Simulation summary

* tetragonal Cu2Mo [I4/mmm, #139]: HSE06 N(E) within ~0.2 eV of E_F 0.519 states/eV per atom, avg. Fermi velocity v_F 6.011 10⁵ m/s, shear modulus (VRH average) 64.78 GPa, Young's modulus (Voigt–Reuss–Hill average) 173.7 GPa, c11 292.9 GPa, c12 127.5 GPa
* Mo2Rh [I4/mmm]: r2SCAN N(E) within ~0.2 eV of E_F 0.448 states/eV per atom, avg. Fermi velocity v_F 6.680 10⁵ m/s, direction-averaged ω_p 6.487 eV, free-carrier plasma energy in the ab plane 6.759 eV, ħω_p,c 5.907 eV, (ρλ)_avg over directions 9.476 10⁻¹⁶ Ω m²
* tetragonal NiRuW2 [I4/mmm, #139]: HSE06 N(E) within ~0.2 eV of E_F 0.339 states/eV per atom, avg. Fermi velocity v_F 8.528 10⁵ m/s
* WC-type MoN [P-6m2]: vdW-DF2 N(E) within ~0.2 eV of E_F 0.652 states/eV per atom, avg. Fermi velocity v_F 5.409 10⁵ m/s
* Fe3CoNi2 [P4/mmm]: HISS (remark: doubtful: the cell isn't fully relaxed) N(E) within ~0.2 eV of E_F 0.255 states/eV per atom, spin polarization near the Fermi level -18.17 %, maximum spin magnetic moment on a single atom 3.509 μ_B
* LaNiIn2Si [Imm2]: r2SCAN N(E) within ~0.2 eV of E_F 0.268 states/eV per atom
* orthorhombic Ni3Rh2 [Immm, #71], ε_biax = -1% in the (100) plane: PBEsol N(E) within ~0.2 eV of E_F 1.887 states/eV per atom, maximum spin magnetic moment on a single atom 0.000 μ_B, strain energy E_s 1.973 meV per atom
* tetragonal FeRh2Ta [P4/mmm, #123], same cell size and shape as TaRuRh2: HISS N(E) within ~0.2 eV of E_F 0.235 states/eV per atom, spin polarization near the Fermi level -57.67 %, maximum spin magnetic moment on a single atom 3.235 μ_B